In the lab, NbSi2 (P6222) shows a band gap of 0 eV (a metal, no gap). When hexagonal niobium disilicide is calculated with r²SCAN+rVV10, the calculated bandgap is 0.00 eV. When Mg3In2O6 (#26) is calculated with DFT-HSE06, the calculated bandgap is 3.65 eV. When TlScS2 (#166) is calculated with r²SCAN, without spin-orbit coupling, over all directions, the electron effective mass m* is 0.81 mₑ. We ran DFT-r2SCAN on a (001)-oriented surface of Mn2AgZn9 (#123) and found that its surface energy σ is 1.07 J m⁻². When ZrAl2Si (#119) is calculated with DFT-r2SCAN, the bulk modulus B is 117 GPa. When Rb3YF6 (#139) is calculated with DD-r²SCANH with spin-orbit coupling, the calculated bandgap is 10.94 eV. When a neutral nitrogen vacancy in epsilon-Hf3N2 is calculated with DFT-r2SCAN, the change in net magnetic moment per vacancy is 0.00 Bohr magnetons. We ran DFT-HSE06 on CuMg2InS4 (#31) and found that its calculated Eg (direct) is 2.46 eV. We ran DFT-r2SCAN on YNi3Ge2 (#191) and found that its surface energy weighted by Wulff facet area fractions is 1.372 J m⁻², its degree of flatness of the equilibrium particle shape is 1, its Wulff shape elongation is 1.06, its sphericity of the Wulff shape is 0.94 and its formation energy at a particle size of 5 nm is -0.372 eV per atom. We ran DFT-r2SCAN on double perovskite Ca2FeMoO6 and found that its bulk modulus B is 172 GPa. We ran DFT-r2SCAN on a (111)-oriented surface of CoIr3 (#139) and found that its work function is 5.00 eV. We ran r²SCAN+rVV10 on Ba2SiS4 (Pnma) and found that its position of the hole polaron level relative to the valence band edge is 1.21 eV and its self-trapping energy EST of a hole is 0.39 eV. Experimentally, YNiO3 (monoclinic perovskite, P21/c) has an ordered moment of 1.4 μB (for Ni, Ni2+ site of charge-disproportionated structure). We ran DFT-r2SCAN on yttrium nickelate (YNiO3) (#62) and found that its max. atomic moment is 1.32 Bohr magnetons and its FM stabilisation energy against the most favourable competing order is 11 meV per magnetic atom. We ran r²SCAN+rVV10 on a (114)-oriented surface of GaGe2Bi (#122) and found that its surface energy σ is 0.75 J m⁻². We ran r²SCAN, against HSE06's band edges on interstitial beryllium in AgAsS (#62) and found that its donor level below the CBM is 0.57 eV and its deepest defect energy level (above the VBM or below the CBM, whichever is closer) is 0.03 eV. When HfPtAl (Pnma) is calculated with r²SCAN, with faces that a learned potential relaxed and DFT didn't, the E_f (5 nm NP, from slabs relaxed by MLIP, not DFT) is -0.804 eV per atom. When Ba2PdO4 (I4/mmm) is calculated with DFT-r2SCAN, the formation energy per atom is -1.98 eV per atom. When PuNi2Ga (#194) is calculated with r²SCAN+rVV10, the formation energy per atom is -0.39 eV per atom. When Na2TlGdCl6 (#148) is calculated with DFT-r2SCAN (remark: the magnetic order is undecided), the net magnetization is 0.70 μB/atom. We ran r²SCAN, against HSE06's band edges on interstitial sulfur in Zn3Mo2O9 (#11) and found that its donor level below the CBM is 2.94 eV, its EA − EV is 2.93 eV and its deepest defect energy level (above the VBM or below the CBM, whichever is closer) is 1.56 eV. We ran r²SCAN+rVV10 on Ba2YAlTe5 (Cmc21) and found that its net magnetization is 0.00 μB/atom. We ran DFT-r2SCAN on MnFe64Si63 (#221) and found that its formation energy per atom is -0.27 eV per atom. We ran DFT-HSE06 on Y4TiN4 (R-3m) and found that its calculated bandgap is 0.00 eV. When a (210)-oriented surface of Li2AuGa (#216) is calculated with DFT-r2SCAN, the surface energy σ is 0.97 J m⁻².